## first transition state in the aqueous cleavage of the Si-O bond of Si(OH)3-OH by water (helped by NH3), 3 further explicit waters, etchant at 1 mol/L, associative path; at this point: Si-O forms
B3LYP-D4/C-PCM results
Si-O distance (bond to the leaving group): 1.644 Å
magnitude of the imaginary frequency: 124 cm-1
Si-O distance (forming bond): 2.192 Å
angle between the forming bond and the bond to the leaving group: 87 degrees

## Be-substituted polar orthorhombic HfO₂ with Be on 3.12% of cation sites and 1.56% of the O sites vacant to compensate it, (111) epitaxial film, biaxial strain of 0%, alloy modelled by one Hf₃₁BeO₆₃ SQS, spatially uniform switching where the spacer layers turn polar and the polar layers turn into spacers
DFT (PBEsol) results
remark: the same calculation in r2SCAN+rVV10 missed its lab check; another path to the same state is lower; real films switch at far lower fields
intrinsic coercive field from the path's steepest slope (forward): 15.6 MV/cm
intrinsic coercive field from the path's steepest slope (backward): 15.4 MV/cm

## OH-terminated α-cristobalite SiO₂(101) with 4.9 single Si-OH groups per nm², band of the bend of OH bonded to Si (mixed with the Si-O stretch of OH bonded to Si; one mode per cell) at the reacting site before the step La-O-H* + Hf(NMe2)4 → La-O-Hf(NMe2)3* + HNMe2 (earlier: LaCp3 binds at O-H and loses Cp as CpH, then H2O replaces the grafted group's Cp with OH, releasing CpH (twice)), cell area 1.6 nm²
r2SCAN+rVV10 results
remark: other bonds also changed, which the equation doesn't show
share of the named motion in the band: 67 %

## Al(C2H5)2Cl adsorbed on Al/Rh-terminated RhAl(110)
detailed balance with unit sticking on optB88-vdW//rev-vdW-DF2 results
remark: the same calculation in rev-vdW-DF2 missed its lab check on binding energies
log10 of the desorption rate constant in s⁻¹ (200 °C): 0.2